CuCo7 (P4/mmm) / PBEsol / V/N: 10.6 Å^3/atom
Sn4S2TeSe (Pm), -1.2% equibiaxial strain in (001) / HSE06@PBE (remark: doubtful: the step to a band edge, which was taken from another method's bands, may not hold here) / calculated lowest direct band-gap energy E_dir: 1.178 eV
Ga5AlN4P2 (P3m1), (0001) biaxial strain, ε_∥ = -4.5%, ε_⊥ = 0 / PBE / N(E) within ~0.4 eV of E_F: 0.098 states/eV per atom / strain energy: 57.39 meV atom⁻¹ / direction-averaged in-plane stress σ_ip (positive for tension): -15.25 GPa
ZrNbCN (P4mm), +1.5% uniaxial strain along [001] / MACE-MPA-0 (machine-learned potential) / V/N: 12.0 Å^3/atom